DFT results

| crystal | space group | method | average volume per atom [Å^3/atom] |
|---|---|---|---|
| W-Mo-Pt-Al compound WMoPtAl$_{9}$ | P312 | MACE-MPA-0 (machine-learned potential) | 15.1 |